Simulation summary

crystal  symmetry  case  functional  defect formation enthalpy ΔHf [eV]
K2 Se4 Sr1 Th1  P2/m, No. 10  neutral O interstitial (O_i), 32-atom cell, from the pure elements  HSE06  -1.16